Calculated properties

At the AM05 level, Gd5Si3 (#193) shows a spin moment of Gd of 7.09 μB.